Computed values

Crystal	Symmetry	Case	Functional	Remark	Result
Au	Fm-3m	F trapped at a vacancy, F next to 12 Au, including the vacancy's formation, F taken from HF with release of H2	r²SCAN+rVV10 on rescaled r²SCAN geometries	not checked against measurements	solution energy without ZPE correction 1.69 eV
WO(CH₃)Cl₃* + H* -> WOCl₃* + CH₄* on W (110)	-	-	optB88-vdW//rev-vdW-DF2	the same calculation in rev-vdW-DF2 missed its lab check; the barrier may be far too high, as the path may not begin at the reactant's lowest pose	activation barrier with respect to the separately adsorbed reactants 1.18 eV
Al₂SiO₅ on (0001) GaN	-	added Si atom (bonded to 3 N at 1.89 to 1.91 Å; 0.7 Å into the GaN from the interface at the Ga face (0001) of GaN) at a Ga dangling bond (backed by three N) with Si in place of the Ga (charge 0; 0.7 Å into the GaN from the interface at the Ga face (0001) of GaN) in a stack	PBEsol ΔSCF on HSE06 geometries	atoms' shifts narrowly missed their lab check; one small model of the interface; the frozen core made Si's shifts 12% too large in test molecules; includes this model's interface dipole	core-level shift (CLS) of Si 2p from its mean binding energy inside the pristine (defect-free) amorphous Al₂SiO₅ -1.94 eV; initial-state term of the Si 2p XPS chemical shift, measured from the mean peak position within the amorphous Al₂SiO₅ layer of the model without the defect -0.60 eV; core-hole screening part of the silicon 2p XPS peak shift from the mean position inside the defect-free amorphous Al₂SiO₅ layer -1.34 eV
clean Ru(101̄0) single-crystal surface	-	ordered monolayer of the thiol C4H10S (R-SH → RS* + ½ H2, R = butyl), 4.36 molecules per nm², 1 per cell	r²SCAN+rVV10 on rev-vdW-DF2 geometries	this kind of calculation missed its lab check; such changes were mostly too negative	work function change upon coating -1.01 eV
amorphous Ga-Zn oxide (Ga:Zn = 1:5)	-	O atom (bonded to 1 Ga and 3 Zn; 2.73 Å from the defect) at an O vacancy (charge 0; the missing O was bonded to 1 Ga and 2 Zn; nearest metals Zn at 1.6 Å, Zn at 1.6 Å, Ga at 2.4 Å, Zn at 2.7 Å and Zn at 2.8 Å)	LAK on r²SCAN geometries	such values missed their lab check; a learned potential made the glass	¹⁷O QCC (C_Q) -2.84 MHz
uncovered (111) face of platinum	-	Al atom (in C2H5Al; bonded to C, and to 3 Pt of the surface) of reacted AlEt3 (split into C2H5Al (on Pt) and 2 × C2H5 (on Pt)), coverage 0.94 per nm²	PBEsol ΔSCF on r²SCAN+rVV10 geometries	its lab check passed, but had no case like this; its calibration, in a metal, may not carry over; other products may be lower	Al 2p3/2 BE (vs. EF, one-point calibration to experiment) 72.34 eV
the reactant complex of the gas-phase ligand exchange HfH2F2 + BH3 → HfH3F + BH2F	-	singlet	PW6B95-D3(BJ)//ωB97X-D3(BJ)	not checked against measurements	H_rel (298 K, separated reactants as zero) -227.5 kJ mol⁻¹
a-Al₃O₃N	-	reaction Al-O + HBr → Al-Br + H-O of one molecule with one Al-O bond, at one 1.84 Å bond picked as typical, with the attacked Al bonded to 4 O and 1 N, and the leaving O to 3 Al at angles of 95° and 122° to the bond	rev-vdW-DF2 on r²SCAN+rVV10 geometries	barely checked against measurements; a learned potential made the glass; other bonds change too; probably about 0.2 eV too low, to judge by coupled cluster on molecules; the search is unsure in glasses with a metal; the attacked bond doesn't fully break	relative TS energy ΔETS (w.r.t. the gas-phase reactant and guest-free glass) 4.36 eV; activation energy Ea from the lowest-energy pre-reaction state at the bond 0.38 eV
α-cristobalite SiO₂(101) slab with single (Q3) silanols at a coverage of 4.9 nm⁻²	-	N atom (in C8H17CoN2; bonded to 2 C and Co; accepting an H bond from O; one of 2 alike) of the adsorbed product of the step O-H* + Co(iPr-amd)2 → O-Co(iPr-amd)* + HiPr-amd (iPr-amd = N,N'-diisopropylacetamidinato), coverage 0.61 per nm²	r²SCAN ΔSCF on r²SCAN+rVV10 geometries	its lab check passed, but had no case like this; the product may have lower forms	BE(N 1s) relative to E_vac of the surface prior to adsorption (single-line experimental calibration) 403.27 eV
C_O+H near the a-SiO₂/a-InGaZnO₄ interface (model 2)	-	1.9 Å into the amorphous InGaZnO4 from interface 1	HSE06	one site in one model; one charge is only metastable; the glass itself may hold the carrier; includes a wider rearrangement of the stack; its depth differs with its charge; this method missed its lab check	E(+3/+2) − EV, with EV of amorphous InGaZnO₄ 3.08 eV
reaction Hf(NH3)Cp2Cl* → HfCp2Cl* + NH3* on Hf/N-terminated HfN(100)	-	-	r²SCAN+rVV10//rev-vdW-DF2	this method puts whole depositions too far uphill	ΔE_rxn (species adsorbed separately) -1.65 eV
reaction Ir(C2H4)2Cp(g) + 15/7 AlH(CH3)2(g) → IrAl(s) + 8/7 AlCp(g) + 2 C2H4(g) + 25/7 CH4(g)	-	-	rev-vdW-DF2	this method missed its lab check, putting depositions too far uphill	ΔEel for the reaction -4.09 eV; reaction free energy at 200 °C with each gas at 1 bar -5.72 eV; reaction free energy at 300 °C with each gas at 1 bar -6.08 eV; reaction free energy at 400 °C with each gas at 1 bar -6.43 eV